DFT results

crystal  space group  case  functional  remark  result
hydroxylated α-cristobalite SiO2(101) (single silanols, 4.9 OH/nm²)  -  N atom (in C5H15N2O3Sn; bonded to 2 C and Sn; accepting an H bond from O; one of 2 alike) of the adsorbed product of the step O-SnMe(NMe2)2* + O3 → O-Sn(NMe2)2(OOOMe)* (earlier: SnMe(NMe2)3 binds at O-H and loses NMe2 as HNMe2), coverage 0.61 per nm²  HSE06 ΔSCF on r2SCAN+rVV10 geometries  its lab check passed, but had no case like this; the product may have lower forms  core-level N 1s binding energy (from the vacuum level of the adsorbate-free surface, calibrated to one measured line) 404.68 eV
RuSi  Pm-3m  Pt on Si's site  optB86b-vdW on r2SCAN geometries  not checked against measurements  solution energy (against bulk Pt and bulk Si) 2.19 eV
the third transition state in the aqueous cleavage of the Si-Si bond of Si(OH)3-SiF3 (a cluster model of silicon) by HF  -  3 further explicit waters, etchant at 1 mol/L, associative path; at this point: H transfer  ωB97M-V/SMD//B3LYP-D4  -  intrinsic atomic orbital charge on the central Si 2.01 e; intrinsic atomic orbital charge on the leaving Si 1.30 e
rutile SnO2  P42/mnm  Al on Sn's site next to Al on Sn's site, charge 0, spin 1, about C1 symmetry, nucleus: Sn with 6 O at 2.02 to 2.26 Å, 4.86 Å from the atom with the most spin  DD-PBE0 on HSE06 geometries  -  net spin on the atom (in its Voronoi cell) -0.006 electrons